Computed values

| formula | system | method | remark | result |
|---|---|---|---|---|
| otherwise H-terminated Si(110) | reaction GeH3C4H9(g) → GeH2C4H9* + H* (dissociative adsorption) at two bonded surface atoms (bare Si and bare Si), 1.25 nm² cell | HSE06-D3(BJ)//r2SCAN+rVV10 with a CCSD(T) cluster correction | not checked against measurements | binding energy before reaction (negative if bound) -0.65 eV |
| OH-covered a-SiO2 with 4.1 OH nm⁻² | reaction O-H* + SiMe3Cl → O-SiMe2Cl* + CH4 (first ligand exchange), 1.45 nm² cell | RPBE//r2SCAN+rVV10 | not checked against measurements; one patch of a glass that a learned potential made | binding energy before reaction (negative if bound) 0.13 eV; reaction energy from separated reactants to separated products -1.11 eV; product-complex energy relative to the separated reactants (products adsorbed, not yet desorbed) -1.00 eV; energy cost of desorbing the gaseous product from the surface -0.11 eV |